PF3(ads) on Co(0001)
functional: rev-vdW-DF2
remark: this method missed its lab check
surface binding energy of the adsorbate, Eb (negative if bound): -1.50 eV
ΔEf (vs. HF(g), PH3(g), H2(g)): -2.90 eV

fourth transition state in the aqueous cleavage of the Ge-O bond of Ge(OH)F2-OGe(OH)3 (a cluster model of GeO2) by acid hydrolysis with H3O⁺, 3 further explicit waters, etchant at 1 mol/L, associative path; at this point: Ge-O breaks and H transfer
functional: ωB97M-V/SMD//B3LYP-D4
bond order (Wiberg) of the Ge–O linkage to the departing fragment: 0.07
IAO charge on the central Ge atom: 1.85 e
IAO charge q(O) of the leaving atom: -0.83 e

Ru(0001) with adsorbed SiI4 and no other surface species or termination layer, coverage 0.99 per nm², reacted: split into Si (on Ru) and 4 × I (on Ru), 4 I-Si bonds opened
functional: r²SCAN+rVV10
E_ads,nl (nonlocal dispersion part of the adsorption energy): -1.35 eV

[1-100]-tilt (22-41) symmetric grain boundary in hexagonal close-packed titanium
functional: PBEsol
remark: not checked against measurements; the work of separation may be too high; may not be converged; may depend on the cell's size
separation energy: 3.79 J m-2

Ni2 Si1 (space group Pnma), suspended 0.47 nm diameter [010]-oriented nanowire, wire stoichiometry Ni4Si2, 6 atoms in the 1D unit cell
functional: PBEsol on rescaled r²SCAN geometries
remark: this method missed its lab check on elements' work functions
workfunction ϕ: 4.31 eV

gas-phase bond fission of CoBr(CO) yielding Co(CO) + Br
functional: r²SCAN-D4//ωB97X-D3(BJ)
remark: not checked against measurements
BDE at 0 K: 4.13 eV

a free-standing (111) film of 5 cation layers cut from polar orthorhombic (Pca21) HfO2, polar axis c, with 1 × (3 O replaced by 2 N) on each face per 45 Å² cell
functional: r²SCAN on r²SCAN+rVV10 geometries
remark: not checked against measurements; includes the effect of the field from its faces' net charge
excess energy normalised to surface area, averaged over both sides, taking the crystal and free NH3 and H2O at 0 K as zero: 3.417 J m-2
formation energy relative to bulk monoclinic P21/c and gas-phase NH3 and H2O at 0 K: 1019.6 meV per cation
total energy change from the clean film per replacement of 3 O by 2 N, with NH3 uptake and H2O release (exothermic if negative): 5.369 eV

wurtzite-structured Al0.67Sc0.33N(0001) thin film with zirconium (0001) top and bottom electrodes shorted together, single-domain film of 8 cation layers, zigzag-chain ordering of the minority cation, hcp Zr coherently strained to the film
functional: PBEsol on r²SCAN+rVV10 geometries
remark: the same calculation in HSE06 missed its lab check; an interface reacted; a band edge may be pinned at the Fermi level
Schottky barrier for electrons ΦBn (P away from the contact): 0.16 eV
n-type Schottky barrier with polarisation pointing towards the interface: 0.22 eV
φBp at the interface where P points from the electrode into the film: 2.58 eV
hole injection barrier at the electrode to which the polarization points: 2.53 eV